Q: What does r2SCAN+rVV10 give for C16H16N2O2 (P-1)?
A: The computed minimum vertical gap between the valence and conduction bands is 2.71 eV.

Task: estimate the HSE06 hybrid DFT result for C<sub>14</sub>H<sub>18</sub>BrNOS (P2<sub>1</sub>).
Answer: computed minimum vertical gap between the valence and conduction bands 4.73 eV and computed fundamental gap including spin–orbit effects 4.68 eV

Task: estimate the HSE06 hybrid DFT result for LaY3S6 (P21/m).
Answer: computed minimum vertical gap between the valence and conduction bands 1.88 eV and computed fundamental gap including spin–orbit effects 1.87 eV

Task: estimate the HSE06 hybrid DFT result for Mg<sub>2</sub>Ga<sub>2</sub>Se<sub>5</sub> (P-3m1).
Answer: computed minimum vertical gap between the valence and conduction bands 1.38 eV, computed fundamental gap including spin–orbit effects 1.23 eV and computed direct gap E<sub>g</sub>,dir with spin-orbit coupling included 1.23 eV

Q: What does HSE06 hybrid DFT give for Ca<sub>4</sub>C<sub>3</sub>S (P1)?
A: The computed minimum vertical gap between the valence and conduction bands is 0.23 eV, the computed fundamental gap including spin–orbit effects is 0.23 eV and the computed direct gap E<sub>g</sub>,dir with spin-orbit coupling included is 0.24 eV.

Q: What does GW (G0W0 from r2SCAN) give for ZnAl4As4Se (R3m)?
A: The computed minimum vertical gap between the valence and conduction bands is 2.71 eV, the renormalisation factor Z at the valence-band maximum is 0.78, the quasiparticle renormalization factor Z at the CBM is 0.80, the computed fundamental gap including spin–orbit effects is 2.37 eV and the computed direct gap E<sub>g</sub>,dir with spin-orbit coupling included is 2.61 eV.

Q: What does r2SCAN+rVV10 give for Ag<sub>3</sub>InHfTe<sub>4</sub> (P-43m)?
A: The computed minimum vertical gap between the valence and conduction bands is 1.66 eV and the computed fundamental gap including spin–orbit effects is 1.63 eV.

Task: estimate the HSE06 hybrid DFT result for CsK<sub>3</sub>As<sub>2</sub>O<sub>5</sub> (Cm).
Answer: computed minimum vertical gap between the valence and conduction bands 4.38 eV and computed fundamental gap including spin–orbit effects 4.33 eV

Task: estimate the HSE06 hybrid DFT result for Cs<sub>2</sub>AuHgCl (P4/nmm).
Answer: computed minimum vertical gap between the valence and conduction bands 0.77 eV, computed fundamental gap including spin–orbit effects 0.22 eV and computed direct gap E<sub>g</sub>,dir with spin-orbit coupling included 0.72 eV

Task: estimate the HSE06 hybrid DFT result for RbCrGe<sub>2</sub>Cl<sub>8</sub> (P-3).
Answer: computed minimum vertical gap between the valence and conduction bands 3.27 eV

Task: estimate the HSE06 hybrid DFT result for CsHg2PuCl8 (P-1).
Answer: computed minimum vertical gap between the valence and conduction bands 2.84 eV

Task: estimate the HSE06 hybrid DFT result for La<sub>2</sub>AuAs<sub>2</sub>O (C2/m).
Answer: computed minimum vertical gap between the valence and conduction bands 0.37 eV, computed fundamental gap including spin–orbit effects 0.27 eV and computed direct gap E<sub>g</sub>,dir with spin-orbit coupling included 0.40 eV

Q: What does HSE06 hybrid DFT give for melilite-type La<sub>2</sub>Be<sub>2</sub>GeO<sub>7</sub>?
A: The computed minimum vertical gap between the valence and conduction bands is 5.95 eV and the computed fundamental gap including spin–orbit effects is 5.94 eV.

Q: What does HSE06 hybrid DFT give for TlPuF<sub>4</sub> (P4/mmm)?
A: The computed minimum vertical gap between the valence and conduction bands is 2.75 eV.

Task: estimate the HSE06 hybrid DFT result for PdGa2Br4Cl4 (C2/m).
Answer: computed minimum vertical gap between the valence and conduction bands 2.89 eV and computed fundamental gap including spin–orbit effects 2.83 eV

Task: estimate the GW (G0W0 from r2SCAN) result for Cd<sub>3</sub>ZnS<sub>4</sub> (P-43m).
Answer: computed minimum vertical gap between the valence and conduction bands 2.53 eV, renormalisation factor Z at the valence-band maximum 0.77, quasiparticle renormalization factor Z at the CBM 0.81, computed fundamental gap including spin–orbit effects 2.51 eV and computed direct gap E<sub>g</sub>,dir with spin-orbit coupling included 2.51 eV

Task: estimate the HSE06 hybrid DFT result for CsKBe<sub>2</sub>Cl<sub>6</sub> (C2/c).
Answer: computed minimum vertical gap between the valence and conduction bands 6.82 eV and computed fundamental gap including spin–orbit effects 6.73 eV

Q: What does HSE06 hybrid DFT give for K<sub>3</sub>MgCd<sub>2</sub>Cl<sub>9</sub> (P-3m1)?
A: The computed minimum vertical gap between the valence and conduction bands is 4.23 eV and the computed fundamental gap including spin–orbit effects is 4.16 eV.

Q: What does r2SCAN meta-GGA give for RbOH·H<sub>2</sub>O (Cmc2<sub>1</sub>)?
A: The computed minimum vertical gap between the valence and conduction bands is 5.10 eV.

Task: estimate the HSE06 hybrid DFT result for Tl<sub>3</sub>Ce<sub>2</sub>NdS<sub>6</sub> (C2/m) (remark: 4f levels left out).
Answer: computed minimum vertical gap between the valence and conduction bands 2.74 eV

Task: estimate the HSE06 hybrid DFT result for RaCaSn (Pnma).
Answer: computed minimum vertical gap between the valence and conduction bands 0.72 eV, computed fundamental gap including spin–orbit effects 0.58 eV and computed direct gap E<sub>g</sub>,dir with spin-orbit coupling included 0.61 eV

Task: estimate the HSE06 hybrid DFT result for Mg2MnWO6 (R3).
Answer: computed minimum vertical gap between the valence and conduction bands 3.29 eV and computed fundamental gap including spin–orbit effects 3.13 eV

Task: estimate the HSE06 hybrid DFT result for Sr2Bi2O7 (Imma).
Answer: computed minimum vertical gap between the valence and conduction bands 1.80 eV, computed fundamental gap including spin–orbit effects 1.70 eV and computed direct gap E<sub>g</sub>,dir with spin-orbit coupling included 1.82 eV

Q: What does HSE06 hybrid DFT give for FrCu<sub>3</sub>O<sub>2</sub> (P-3m1)?
A: The computed minimum vertical gap between the valence and conduction bands is 2.75 eV, the computed fundamental gap including spin–orbit effects is 2.66 eV and the computed direct gap E<sub>g</sub>,dir with spin-orbit coupling included is 2.71 eV.

Task: estimate the HSE06 hybrid DFT result for Cs<sub>3</sub>Dy<sub>3</sub>PaS<sub>8</sub> (R-3m) (remark: 4f levels left out).
Answer: computed minimum vertical gap between the valence and conduction bands 1.71 eV

Q: What does HSE06 hybrid DFT give for dysprosium gallium garnet (Dy<sub>3</sub>Ga<sub>5</sub>O<sub>12</sub>) (remark: 4f levels left out)?
A: The computed minimum vertical gap between the valence and conduction bands is 5.29 eV.

Task: estimate the HSE06 hybrid DFT result for C<sub>7</sub>H<sub>20</sub>ClO<sub>2</sub>PSi<sub>2</sub> (P-1).
Answer: computed minimum vertical gap between the valence and conduction bands 7.13 eV and computed fundamental gap including spin–orbit effects 7.13 eV

Q: What does r2SCAN+rVV10 give for RbNaZrS3 (C2/c)?
A: The computed minimum vertical gap between the valence and conduction bands is 2.36 eV.

Q: What does HSE06 hybrid DFT give for Y<sub>2</sub>AgBiO<sub>6</sub> (R3)?
A: The computed minimum vertical gap between the valence and conduction bands is 2.19 eV, the computed fundamental gap including spin–orbit effects is 2.08 eV and the computed direct gap E<sub>g</sub>,dir with spin-orbit coupling included is 2.12 eV.

Experiment gives CdO (Fm-3m) a smallest direct gap of 2.26 eV (polycrystal, optical, degenerate n-type, annealed at 900 C, Burstein-shifted, photocurrent spectroscopy).
Task: estimate the r2SCAN meta-GGA result for CdO (R3m).
Answer: computed minimum vertical gap between the valence and conduction bands 0.12 eV

Q: What does HSE06 hybrid DFT give for Ag6TcCl12 (R-3)?
A: The computed minimum vertical gap between the valence and conduction bands is 0.20 eV.

Q: What does HSE06 hybrid DFT give for C<sub>10</sub>H<sub>12</sub>N<sub>2</sub>O<sub>7</sub> (P1)?
A: The computed minimum vertical gap between the valence and conduction bands is 4.44 eV and the computed fundamental gap including spin–orbit effects is 4.33 eV.